Q: What does PBEsol give for Mg$_2$Sn$_2$S$_3$Se [Pm, no. 6]?
A: The mean bond length between the Mg site and its 6 nearest neighbours is 2.673 Å.